Simulation summary

Task: estimate the DFT-PBEsol result for TiCrSb2 (P-3m1).
Answer: E_form -0.20 eV/atom

Task: estimate the DFT-PBE result for anti-NiAs-type NbN (remark: doubtful: it includes the strain energy of another functional's geometry).
Answer: E_form -1.10 eV/atom
Experimentally, NbN (phase not stated) has a formation enthalpy of -237.7 kJ/mol (298 K).

Task: estimate the DFT-r2SCAN result for MgHgSeTe (R3m).
Answer: E_form -0.74 eV/atom

Task: estimate the MACE-MPA-0 (machine-learned potential) result for SrZrO2 (R3m).
Answer: E_form -2.60 eV/atom

Q: What does DFT-PBEsol give for Ge2Sn5Si (R3m)?
A: The E_form is 0.07 eV/atom.

Q: What does DFT-PBE give for Sc2SeTe2 (P-6m2)?
A: The E_form is -1.20 eV/atom.

Task: estimate the rev-vdW-DF2 result for a two-dimensional (2D) nanosheet of HSnPO3 (Cc) (number of layers: 1).
Answer: E_form -1.59 eV/atom

Task: estimate the DFT-PBE result for CoCuSi2 (Pmn21) (remark: doubtful: it includes the strain energy of another functional's geometry).
Answer: E_form -0.19 eV/atom

Task: estimate the PET-MAD-S 1.6 (machine-learned potential) result for TiMoN (I-4m2).
Answer: E_form -0.96 eV/atom

Task: estimate the DFT-PBE result for La2AlGaSe6 (R3).
Answer: E_form -1.22 eV/atom

Task: estimate the MACE-MPA-0 (machine-learned potential) result for In2AsSb (Pmn21).
Answer: E_form -0.17 eV/atom

Q: What does revPBE give for niccolite (NiAs) (remark: doubtful: it includes the strain energy of another functional's geometry)?
A: The E_form is -0.18 eV/atom.
Measurements on NiAs (P63/mmc) find a formation enthalpy of -73.291 kJ/mol (single crystal, 298.15 K).

Task: estimate the DFT (LDA) result for Al7InN8 (P3m1) (remark: doubtful: it includes the strain energy of another functional's geometry).
Answer: E_form -1.54 eV/atom

Task: estimate the PET-OMAD-S (machine-learned potential) result for Ag3Cu3Sn2 (Pm).
Answer: E_form 0.01 eV/atom

Task: estimate the DFT (LDA) result for Sn2MoWO10 (Pm) (remark: doubtful: it includes the strain energy of another functional's geometry).
Answer: E_form -1.93 eV/atom

Task: estimate the PET-OMat-S (machine-learned potential) result for HgZnS2 (P63mc).
Answer: E_form -0.43 eV/atom

Task: estimate the SevenNet-0 (machine-learned potential) result for W3MoS5Se3 (Pm) (remark: doubtful: it includes the strain energy of another functional's geometry).
Answer: E_form -0.79 eV/atom

Q: What does SevenNet-0 (machine-learned potential) give for In2GaP2As (P3m1)?
A: The E_form is -0.25 eV/atom.

Q: What does SevenNet-l3i5 (machine-learned potential) give for AuCuFe2Bi2 (P-4m2)?
A: The E_form is 0.26 eV/atom.

Q: What does DFT-PBE give for TaWO4 (Cmmm) (remark: doubtful: it includes the strain energy of another functional's geometry)?
A: The E_form is -2.20 eV/atom.

Q: What does PET-OMat-S (machine-learned potential) give for CoNiSnSi (P4mm)?
A: The E_form is -0.11 eV/atom.

Q: What does DFT-PBE give for Eu3LuHg2Cd2 (P-4m2)?
A: The E_form is -0.43 eV/atom.

Task: estimate the RPBE result for In2Ga2Te3Se (Fmm2) (remark: doubtful: it includes the strain energy of another functional's geometry).
Answer: E_form -0.30 eV/atom

Q: What does DFT-PBE give for TiNb3C2N2 (P3m1)?
A: The E_form is -0.71 eV/atom.

Q: What does revPBE give for Cs2MnH6 (Fm-3m) (remark: doubtful: it includes the strain energy of another functional's geometry)?
A: The E_form is -0.05 eV/atom.

Q: What does MACE-MPA-0 (machine-learned potential) give for TiNbCN (R3m)?
A: The E_form is -1.08 eV/atom.

Task: estimate the PET-OMat-S (machine-learned potential) result for Pt2Pd2Se6TeS (P1) (remark: doubtful: it includes the strain energy of another functional's geometry).
Answer: E_form -0.26 eV/atom

Task: estimate the DFT-PBE result for NaCuAs (P63/mmc).
Answer: E_form -0.21 eV/atom

Task: estimate the TPSS result for B3 ZnO (remark: doubtful: it includes the strain energy of another functional's geometry).
Answer: E_form -1.43 eV/atom
When ZnO (wurtzite, P63mc) is measured, the formation enthalpy is -350.5 kJ/mol (298.15 K).

Task: estimate the LAK result for Cs2SnI6 (Fm-3m) (remark: doubtful: it includes the strain energy of another functional's geometry).
Answer: E_form -1.24 eV/atom

Q: What does DFT-r2SCAN give for ScInO3 (R-3)?
A: The E_form is -2.85 eV/atom.

Task: estimate the PET-OMat-S (machine-learned potential) result for 211 MAX phase Zr2AlC.
Answer: E_form -0.70 eV/atom